Calculated properties

At the r2SCAN disordered spins level, hexagonal MnNiGa (transition: Curie) shows a mean-field T_C from the disordered local moment (DLM) state of 576 K.